At the r²SCAN+rVV10 level, the reaction Si-CH3 + CH3OH → Si-OCH3 + CH4 of one molecule with one Si-CH3 bond in carbon-doped oxide (SiCOH) with two CH3 for every three Si (amorphous Si$_{27}$C$_{18}$O$_{45}$H$_{54}$ model) (at one 1.83 Å bond picked for a low transition state, with the attacked Si bonded to 3 O and 1 C, and the leaving C to 3 H and 1 Si at angles of 111°, 111° and 111° to the bond, in the product) (remark: the glass is a bond-switching model) shows an internuclear distance r between the attacked silicon and the oxygen of the attacking molecule of 1.61 Å. According to r²SCAN+rVV10, the reaction Si-H + H2O → Si-OH + H2 of one molecule with one Si-H bond in hydrogenated amorphous SiC with 42 atomic percent hydrogen (simulated as Si$_{40}$C$_{44}$H$_{60}$) (at one 1.48 Å bond picked as typical, with the attacked Si bonded to H at 1.48, C at 1.92, C at 1.93 and C at 2.03 Å, and the leaving H to 1 Si, in the product) (remark: the glass is a bond-switching model) has an internuclear distance r between the attacked silicon and the oxygen of the attacking molecule of 1.66 Å. At the r²SCAN+rVV10 level, the reaction Si-H + CH3OH → Si-OCH3 + H2 of one molecule with one Si-H bond in a-SiCN:H with 39 at.% H (modeled as Si$_{36}$N$_{22}$C$_{28}$H$_{54}$) (at one 1.5 Å bond picked for a low transition state, with the attacked Si bonded to 2 H, 1 N and 1 C, and the leaving H to 1 Si, in the product) (remark: the glass is a bond-switching model) shows an internuclear distance r between the attacked silicon and the oxygen of the attacking molecule of 1.66 Å. At the r²SCAN+rVV10 level, the reaction Si-H + H2O → Si-OH + H2 of one molecule with one Si-H bond in hydrogenated amorphous silicon nitride (a-SiN:H, 20 at.% H, Si$_{44}$N$_{62}$H$_{26}$ supercell) (at one 1.48 Å bond picked for a low transition state, with the attacked Si bonded to 1 H and 3 N, and the leaving H to 1 Si, in the product) (remark: the glass is a bond-switching model) shows an internuclear distance r between the attacked silicon and the oxygen of the attacking molecule of 1.64 Å.